Calculated properties

Crystal & Symmetry & Method & Result & experimental value \\
\hline
trigonal GeBiSb$_{3}$S$_{7}$ & P3m1, #156 & r2SCAN+rVV10 & average volume per atom 24 A^3/atom & - \\
zinc-blende GaN & F-43m & PBE+D3(BJ) & average high-frequency dielectric constant 6.109 & electronic permittivity 5.35 (zinc blende, single crystal, 300 K) \\